Simulation summary

- ZrGeO₄ (Cmmm): LAK (remark: doubtful: it includes the strain energy of another functional's geometry) energy of formation -2.73 eV/atom
- AlTaNbMo₃ (Cmm2): revPBE calculated band gap 0.00 eV
- AlGa2P3 (I-4m2), +1% biaxial strain in the (001) plane: mBJ hole mass (harmonic mean over directions) 0.367 m_e
- Sn₂S₃Se (Imm2), uniaxially strained by +2.4% along [100]: LDA mean electron mass 0.39 m_e
- Ge₃Si₂C₃ (Pm): GFN1-xTB (tight binding) calculated band gap 0.00 eV
- Hf₃VCN₃ (Amm2), +3% shear, axes [010] and [001]: LAK density of states within about 0.2 eV of the Fermi level 0.277 states/eV per atom, spin polarisation near the Fermi level 18.89 %, largest spin moment on one atom 1.919 μB
- Ag₂VAsO₆ (P-1): PBE+U lattice constant a 6.503 Å, lattice constant b 6.523 Å, lattice constant c 7.383 Å
- HfZrTi₂Si₈ (Cm), (001) biaxial strain, ε = +1%: PBE volume 15.7 Å³/atom